| compound | system | functional | remark | result |
|---|---|---|---|---|
| substrate-free ZrO₂ film 8 cation layers thick, cut parallel to the (210) plane of the antipolar Pbca crystal | indexed on a 10.1 × 5.3 × 5.1 Å cell, with 3 H2O taken up on each face per 74 Å² cell | r2SCAN+rVV10 | not checked against measurements; sensitive to the arrangement of H; the k-mesh can miss a band edge | average bulk-based EA of the two surfaces 2.25 eV |
| isolated TiO₂(100) slab of 6 cation planes built from the α-PbO₂-like Pbcn phase | indexed on a 4.5 × 5.5 × 4.9 Å cell, with 1 H2O taken up on each face per 27 Å² cell | one-shot HSE06 on r2SCAN+rVV10 orbitals and geometries | not checked against measurements; sensitive to the arrangement of H; one-shot gaps come out too wide in this compound; the k-mesh can miss a band edge | χ (mean of both faces) 3.46 eV; calculated band gap (counting any surface states) 4.64 eV |
| free-standing (101) slab of polar orthorhombic (Pca21) Hf₀.₅Zr₀.₅O₂ with 8 cation layers | polar axis c, Hf and Zr in alternate planes, with 1 × (O replaced by N on the positive face and H⁺ added on the negative face) per 37 Å² cell | one-shot HSE06 on r2SCAN+rVV10 orbitals and geometries | not checked against measurements; sensitive to the arrangement of H; the k-mesh can miss a band edge | electron affinity from the bulk CBM at the positive polar surface 1.81 eV |
| free-standing slab model of the (100) surface of polar orthorhombic Pmn2_1 HfO₂ containing 8 cation layers | indexed on a 3.4 × 5.1 × 3.8 Å cell, with 2 H2O taken up on each face per 39 Å² cell | r2SCAN+rVV10 | not checked against measurements; sensitive to the arrangement of H; the k-mesh can miss a band edge | average bulk-based EA of the two surfaces 2.65 eV |